Computed values

Formula; System; Theory; Minimum Ta-Cu distance [Å]; net Bader charge of the Ta solute atom [e]; Extra boundary-normal displacement of the grains compared with the clean boundary (positive = expansion) [Å]
Ta-decorated Σ5(001) twist GB in fcc-Cu; on Cu sites, solute coverage 1.56 atoms/nm²; r2SCAN; 2.65; 1.22; 0.09